DFT results

[r2SCAN+rVV10] hexagonal SrPt₃Bi₃ (P6₃/m): absorption cross section per particle volume (C_abs/V) for a small sphere immersed in water, 400 to 700 nm = 17 μm²/μm³, absorption cross section per particle volume (C_abs/V) for a small sphere immersed in water, 700 to 1350 nm = 7.4 μm²/μm³
[r2SCAN meta-GGA] NaGaH3BP2O10 (C2/c): electron effective mass m* = 0.52 m_0
[r2SCAN+U] brown phase BaNd₂CuO₅: Weiss constant θ without 4f-electron moments = 4.1 K
[r2SCAN+rVV10] cubic Au₄Bi₃Sb (Pm3̄m): density of states at the Fermi level = 0.48 per eV per atom
[r2SCAN meta-GGA] orthorhombic MgFe₆Al₆ (Immm): Fe 3d PDOS per atom integrated over occupied states = 6.8, centroid of the occupied Fe 3d PDOS (E_F = 0) = -2.46 eV, Al 3p PDOS per atom integrated over occupied states = 2.5, centroid of the occupied Al 3p PDOS (E_F = 0) = -3.59 eV
[r2SCAN meta-GGA] monoclinic Ti₂₇CuP₁₆ (Cm): mean atomic volume = 14.7 Å^3/atom
[r2SCAN meta-GGA] Hf2CP (R-3m): Drude plasma frequency = 5.33 eV, Fermi-surface rms average of v_F = 7.54 ×10⁵ m/s, resistivity–mean free path product (ρλ) = 13.3 ×10⁻¹⁶ Ω m², min. plasma freq. = 3.73 eV, max. plasma freq. = 5.98 eV, electrical resistivity times electron mean free path (ρ·λ) for transport along the best axis = 10.6 ×10⁻¹⁶ Ω m²
[r2SCAN+rVV10] triclinic C₁₂H₁₈N₄NiO₃ (P1̄): ΔE_f = -0.26 eV atom⁻¹